Calculated properties

At the HSE06 (partly with r²SCAN force constants) + T-matrix and Boltzmann transport level, a substitutional molybdenum impurity at the silicon site in 4H-SiC (P6$_3$mc, hexagonal) (polytype 4H, Si k-site, defect charge +1, spin S = 1/2, no carrier-phonon scattering, orientational average) (remark: the same calculation in r2SCAN missed its lab check on dopants that give free carriers; the defect's scattering is probably a little low; leaves out scattering by the defect's spin or reorientation; rough, as its electronic state depends on the k-points; the force constants are rough) shows a κ$_{lat}$(300 K) at a defect concentration of 1×10¹⁷ cm⁻³ of 466 W/(m·K), a κ$_{ph}$ (T = 300 K, n$_{def}$ = 1 × 10¹⁸ cm⁻³) of 431 W/(m·K), a lattice thermal conductivity κ$_l$ (300 K, 1e19 defects/cm³) of 320 W/(m·K) and a 300 K lattice thermal conductivity at a defect density of 1E20 cm-3 of 165 W/(m·K).
According to PBEsol (partly with r²SCAN force constants) + T-matrix and Boltzmann transport, N on O's site in ZnInGaO4 (R3m) (ordered model, (3 Ga + 1 Zn)-coordinated O site, neutral, 1 unpaired electron, 1e20 defects/cm³) (remark: the same calculation in r2SCAN missed its lab check; leaves out scattering by the defect's spin or reorientation; the real, disordered material conducts heat much less well) has a phonon thermal conductivity parallel to the c-axis at T = 300 K of 16.2 W/(m·K).